Computed values

compound & symmetry & case & method & remark & result \\
\hline
Co2Pd2GeSi & P-6m2 & - & PBE & not the ground state; doubtful: it includes the strain energy of another functional's geometry & formation energy per atom -0.1 eV per atom \\
Na4SSe & P4/mmm & +1% biaxial strain in the (001) plane & r²SCAN+D3(BJ) & doubtful & directional harmonic mean hole mass ⟨1/m_h*⟩⁻¹ 0.970 m0 \\
intermetallic PtAl4 & Ccce & - & LDA & - & density of states within about 0.4 eV of the Fermi energy 0.392 states/eV per atom \\
intermetallic TiRuIrAl & P4mm & +3.6% biaxial strain in the (110) plane, other dimensions held & MACE-MPA-0 (machine-learned potential) & - & energy relative to the unstrained structure 57.26 meV/atom; average in-plane normal stress (+ tensile, − compressive) 16.00 GPa \\
TaMnRuAl & F-43m & -0.5% biaxial strain in the (001) plane & r2SCAN & - & density of states within about 0.2 eV of the Fermi energy 0.726 states/eV per atom; mean carrier speed at the Fermi energy 2.275 10⁵ m/s; spin polarization around the Fermi energy -96.15 %; maximum local spin moment 1.120 Bohr magnetons \\
B2NP & P3m1 & - & PBE+rVV10L & - & density of states within about 0.2 eV of the Fermi energy 0.143 states/eV per atom \\
intermetallic MnFePtPd & Cmmm & - & PBEsol & - & total magnetic moment per atom 1.8 Bohr magnetons per atom \\
intermetallic AgAl & P-6m2 & +1.6% biaxial strain in the (0001) plane, other dimensions held & EAM (force field) & doubtful: it relaxed to a cell whose proportions differ from the given one's by over 8% & energy relative to the unstrained structure 6.426 meV/atom; average in-plane normal stress (+ tensile, − compressive) 3.549 GPa \\
Al2PBi & R-3m & on the lattice of Al2PSb & PBEsol & - & calculated energy band gap 0.0 eV \\
TlSe & Fm-3m & - & MS2 & - & density of states within about 0.2 eV of the Fermi energy 0.551 states/eV per atom; mean carrier speed at the Fermi energy 7.823 10⁵ m/s \\
TaTiGe2Si2 & F222 & - & PBE & - & density of states within about 0.2 eV of the Fermi energy 0.292 states/eV per atom \\
cubic CsMnF3 & Pm-3m & on the lattice of CsCdF3 & PET-OMat-S (machine-learned potential) & - & B_0 33 GPa \\